Task: estimate the PET-OMat-S (machine-learned potential) result for Sr2Zn2SiGe (space group P-6m2).
Answer: volume 24.7 Å³/atom